DFT results

Within DFT (LDA), an ordered W0.5Mo0.5Ge2(110) slab in P4/mmm (11.7 Å thin film) (remark: doubtful: it includes the strain energy of another functional's geometry) is found to have a surface energy of 2.05 J/m2.
a Rh4Ir5(001) slab in Immm (5.7 Å thin film) was studied in HISS, where its theoretical band gap equals 0.00 eV.
Within SevenNet-0 (machine-learned potential), hR24-WB3 in R-3m is found to have an elastic constant C44 of 112.0 GPa, a Poisson's ratio (Hill average) of 0.320, a longitudinal speed of sound in a polycrystal of 6.790 km/s, a transverse speed of sound in a polycrystal of 3.490 km/s and an elastic Debye temperature of 552.6 K.
Within hybrid DFT (HSE06), neutral hydrogen at an interstitial site (H_{i}) in rhombohedral BN (50-atom supercell, B-rich conditions) (remark: doubtful: it includes the strain energy of another functional's geometry) is found to have a formation energy of 3.55 eV.
Ta substituting for Nb in Mg3Nb6O11 in P-3m1 (1 in 12) was studied in r2SCAN+D3(BJ), where its theoretical widest gap near the Fermi level equals 0.430 eV and its theoretical gap between filled and empty levels equals 0.430 eV.
Within DFT (r2SCAN), an In3Te(001) slab in Pnma (12.9 Å thin film) (remark: doubtful) is found to have a surface energy of 0.26 J/m2.
Within revTPSS, GaPtMo6 in Pm-3 (remark: doubtful: the average over energy may be far from the value at the Fermi level itself, and can even change the other way) is found to have a density of states within about 0.4 eV of the Fermi level of 0.683 states/eV per atom.
A neutral fluorine-site vacancy (VF) (site 4 of 4) in ZrCdTlF7 in Cmcm (40-site supercell) was studied in hybrid DFT (HSE06), where its net spin moment of the cell equals 1 μB.